Calculated properties

We ran MACE-MPA-0 (machine-learned potential) on Ti2GeC (space group R3m, No. 160) (remark: without LO-TO splitting) and found that its maximum zone-center phonon frequency (no LO-TO splitting) is 579 cm-1.
When Cd4MgS4Se (space group R3m, No. 160) is calculated with r²SCAN, the cell parameter a is 4.161 angstrom, the cell length c is 51.02 angstrom, the density ρ is 4.436 g/cc, the average nearest-neighbor distance is 2.527 angstrom, the shortest Cd nearest-neighbour distance is 2.538 angstrom and the longest Cd bond length in the first coordination shell is 2.648 angstrom.